First-principles data

tetragonal WMo2Ta (P4/mmm, no. 123) | DFT-r2SCAN | crystallographic density Dx 14.22 g/cm³ | average distance from each atom to its closest neighbor 2.754 Å | a 3.189 Å | c 6.394 Å | average nearest-neighbor distance at the 8-coordinate Ta site 2.783 Å
monoclinic InAl6Sb3As4 (C2/m, no. 12) | DFT-r2SCAN | volume per atom 21 Å3/atom
tetragonal V2MoRh (P4/mmm, no. 123) | HSE12s | D(E) averaged from about 0.2 eV below to about 0.2 eV above EF 0.687 states/eV per atom | Fermi velocity averaged over the Fermi surface 3.791 10⁵ m/s
tetragonal Ti6Nb4CoPd (I4/mmm, no. 139) | DFT-r2SCAN | computed band gap 0.0 eV
orthorhombic PbSn3Se4 (Cmmm, no. 65) | DFT-PBEsol | volume per atom 27 Å3/atom
W4Se5Te3 (P3m1), +1% uniaxial strain along [1-100] | rVV10 | volume per atom 23 Å3/atom
monoclinic Li2CrOF5 (Cm, no. 8) | DFT-PBEsol | volume per atom 11 Å3/atom
Ti2FeZn3 (R-3m) | DFT-PBEsol (remark: doubtful) | elastic Debye temperature θD 467.5 K